DFT results

## 3C-CSi (space group F-43m), Se_C center, q = +1, 1 unpaired spin, defect density 1e20 cm⁻³, without phonon-carrier scattering
PBEsol (partly with r2SCAN force constants) + T-matrix and Boltzmann transport results
remark: the same calculation in r2SCAN missed its lab check on dopants that give free carriers; the defect's scattering is probably a little low; leaves out scattering by the defect's spin or reorientation
mean phonon relaxation rate due to defect scattering at 2 THz: 0.64 ns⁻¹
mean phonon relaxation rate due to defect scattering at 3 THz: 5.7 ns⁻¹
mean phonon relaxation rate due to defect scattering at 4 THz: 65 ns⁻¹
mean phonon relaxation rate due to defect scattering at 6 THz: 150 ns⁻¹
mean phonon relaxation rate due to defect scattering at 8 THz: 100 ns⁻¹
mean phonon relaxation rate due to defect scattering at 12 THz: 110 ns⁻¹